formula; symmetry; case; method; remark; result; experiment
Al3BP3Sb; P3m1; -; DFT-PBEsol; -; density of states within about 0.2 eV of the Fermi energy 0.162 states/eV per atom; -
Si2CGe; Pmn21; +0.75% biaxial strain in the (001) plane; DFT-PBE; -; density of states within about 0.2 eV of the Fermi energy 0.176 states/eV per atom; -
Ti2FeAlO6; Pmm2; -; vdW-DF-C09; -; "density of states within about 0.2 eV of the Fermi energy 0.567 states/eV per atom; spin polarisation near the Fermi level 11.99 %"; -
Au; I4/mmm; -; DFT (LDA); -; "density of states within about 0.2 eV of the Fermi energy 0.282 states/eV per atom; mean carrier speed at the Fermi energy 13.93 10⁵ m/s; single-crystal elastic constant C11 182.0 GPa; single-crystal elastic constant C12 188.0 GPa; single-crystal elastic constant C13 191.0 GPa; single-crystal elastic constant C33 230.4 GPa"; -
CSi3; P3m1; +1% uniaxial strain along [0001]; GFN1-xTB (tight binding); -; "density of states within about 0.2 eV of the Fermi energy 0.059 states/eV per atom; E(ε) − E(0) 1.367 meV per atom; uniaxial stress (tension positive) 2.395 GPa"; -
CdIn2SnO6; P-6m2; -; r2SCAN+D3(BJ); -; density of states within about 0.2 eV of the Fermi energy 0.097 states/eV per atom; -
ordered Hf0.5Ti0.5Si; P21/m; +2.4% biaxial strain in the (001) plane; DFT (LDA); -; density of states within about 0.2 eV of the Fermi energy 0.298 states/eV per atom; -
MoRuCuAl6; I4mm; -; DFT-PBEsol; -; density of states within about 0.2 eV of the Fermi energy 0.395 states/eV per atom; -
Al4Se3; R-3m; -; LDA (VWN); -; density of states within about 0.2 eV of the Fermi energy 0.369 states/eV per atom; -
ordered Zr0.25Hf0.75Si; Pmm2; at 9 GPa; vdW-DF2; -; density of states within about 0.2 eV of the Fermi energy 0.397 states/eV per atom; -
ordered Ta0.5Nb0.5N; Pmma; +1% uniaxial strain along [010], other dimensions held; DFT-PBE; -; "density of states within about 0.2 eV of the Fermi energy 0.189 states/eV per atom; E(ε) − E(0) 1.757 meV per atom; uniaxial stress (tension positive) 5.953 GPa"; -
FePtPdNi; Pmmm; +2% uniaxial strain along [001], other dimensions held; DFT-PBE; -; "density of states within about 0.2 eV of the Fermi energy 0.837 states/eV per atom; mean carrier speed at the Fermi energy 3.033 10⁵ m/s; spin polarisation near the Fermi level -58.51 %; maximum atom-resolved spin moment 3.173 Bohr magnetons; E(ε) − E(0) 4.369 meV per atom; uniaxial stress (tension positive) 5.171 GPa"; -
GdScSb4; Amm2; -; LDA (VWN); -; "density of states within about 0.2 eV of the Fermi energy 0.648 states/eV per atom; spin polarisation near the Fermi level -23.84 %; maximum atom-resolved spin moment 6.867 Bohr magnetons"; -
Ni3S2; R32; -; DFT-r2SCAN; -; density of states within about 0.2 eV of the Fermi energy 0.421 states/eV per atom; -
NbMo; R-3m; -; WC; -; "density of states within about 0.2 eV of the Fermi energy 0.888 states/eV per atom; mean carrier speed at the Fermi energy 5.915 10⁵ m/s"; -
Si3C2; R3m; on the lattice of Ge3C2; rev-vdW-DF2; doubtful; density of states within about 0.2 eV of the Fermi energy 0.237 states/eV per atom; -
ZrSeTe; -; two-dimensional crystal, -2% uniaxial strain in its plane, at right angles to a shortest lattice vector; DFT-r2SCAN; -; density of states within about 0.2 eV of the Fermi energy 0.236 states/eV per atom; -
Pt2Pd2GeSi3; Pm; -3% biaxial strain in the (001) plane; SCAN; -; density of states within about 0.2 eV of the Fermi energy 0.266 states/eV per atom; -
TaInS2; P-6m2; -; r2SCAN+rVV10; -; "density of states within about 0.2 eV of the Fermi energy 0.313 states/eV per atom; mean carrier speed at the Fermi energy 5.349 10⁵ m/s"; -
WTiO4; I-4m2; +2.4% shear strain between [100] and [001]; DFT (LDA); -; density of states within about 0.2 eV of the Fermi energy 0.328 states/eV per atom; -
ZrS2; Fm-3m; -; DFT-PBE; doubtful; density of states within about 0.2 eV of the Fermi energy 0.167 states/eV per atom; -
Ba2TiTaO6; P4/mmm; +2% biaxial strain in the (100) plane; DFT-PBE; -; "density of states within about 0.2 eV of the Fermi energy 0.258 states/eV per atom; E(ε) − E(0) 10.20 meV per atom; average in-plane stress (tensile positive) 5.915 GPa"; -
CuHfF6; P-1; +1.5% shear strain between [100] and [010]; DFT-PBEsol; -; "density of states within about 0.2 eV of the Fermi energy 0.816 states/eV per atom; E(ε) − E(0) 0.469 meV per atom"; -
RuCuAl4; Cmmm; +2% biaxial strain in the (100) plane, other dimensions held; DFT (LDA); -; "density of states within about 0.2 eV of the Fermi energy 0.319 states/eV per atom; average in-plane stress (tensile positive) 6.059 GPa"; -
FeCoB2; Amm2; +2% uniaxial strain along [100]; WC; -; "density of states within about 0.2 eV of the Fermi energy 0.661 states/eV per atom; mean carrier speed at the Fermi energy 1.934 10⁵ m/s; spin polarisation near the Fermi level -27.99 %; maximum atom-resolved spin moment 0.854 Bohr magnetons"; -
Cu2Sb; P4/nmm; -1.5% uniaxial strain along [110], other dimensions held; DFT-PBEsol; -; "density of states within about 0.2 eV of the Fermi energy 0.282 states/eV per atom; E(ε) − E(0) 1.654 meV per atom; uniaxial stress (tension positive) -2.340 GPa"; -
IrCu; P4/mmm; -; DFT-PBEsol; -; "density of states within about 0.2 eV of the Fermi energy 1.486 states/eV per atom; mean carrier speed at the Fermi energy 3.513 10⁵ m/s; Hill-averaged shear modulus GH 82.15 GPa; Hill-averaged Young's modulus 223.0 GPa; single-crystal elastic constant C11 405.9 GPa; single-crystal elastic constant C12 207.3 GPa"; -
FePd3; Pmmm; -; WC; -; "density of states within about 0.2 eV of the Fermi energy 0.713 states/eV per atom; mean carrier speed at the Fermi energy 3.931 10⁵ m/s; spin polarisation near the Fermi level -48.26 %; maximum atom-resolved spin moment 3.246 Bohr magnetons"; FePd3 (Cu3Au type, Pm-3m): ordered moment 2.86 μB (for Fe)
Ti3Co3PbSi2; P-62m; -; optB86b-vdW; -; density of states within about 0.2 eV of the Fermi energy 0.773 states/eV per atom; -
AlBNSb; P3m1; -; revTPSS; -; density of states within about 0.2 eV of the Fermi energy 0.262 states/eV per atom; -
HfTiN; Cmmm; -3% biaxial strain in the (100) plane; DFT-PBEsol; -; "density of states within about 0.2 eV of the Fermi energy 0.429 states/eV per atom; E(ε) − E(0) 43.10 meV per atom; average in-plane stress (tensile positive) -17.59 GPa"; -
MoSi2-type Au2Al; I4/mmm; -3% uniaxial strain along [001], other dimensions held; DFT-PBEsol; -; "density of states within about 0.2 eV of the Fermi energy 0.247 states/eV per atom; mean carrier speed at the Fermi energy 11.27 10⁵ m/s; E(ε) − E(0) 11.31 meV per atom; uniaxial stress (tension positive) -7.678 GPa"; -